First-principles data

According to DFT-r2SCAN, YbB2O4 (space group Pbcn) has a mean Bader basin volume (Yb) of 14.8 Å³, a mean Bader basin volume (B) of 1.6 Å³ and a mean Bader basin volume (O) of 15.0 Å³.
At the r2SCAN+rVV10 level, C$_{2}$H$_{10}$Cl$_{2}$N$_{2}$Pt (space group P4/mnc) shows a mean Bader basin volume (N) of 10.5 Å³, a mean Bader basin volume (H) of 5.0 Å³, a mean Bader basin volume (Pt) of 18.4 Å³, a mean Bader basin volume (C) of 9.7 Å³ and a mean Bader basin volume (Cl) of 27.6 Å³.